Calculated properties

DD-r²SCAN predicts that As on Si's site next to F on O's site in α-quartz SiO2 (P3221) (in its lowest form at each charge) (remark: not checked against measurements) has a defect relaxation volume for q = 0 of 27.0 Å3, a rate of change of formation energy with (001) in-plane biaxial tensile strain at charge 0 of -122 meV/%, a strain derivative of the defect formation energy for uniaxial stress along [100] (tensile strain positive), charge state 0, minimum over defect orientations of -74 meV/% and a dE_f/dε for uniaxial stress ∥ [100] (ε > 0 in tension, q = 0, max. over orientations) of -25 meV/%.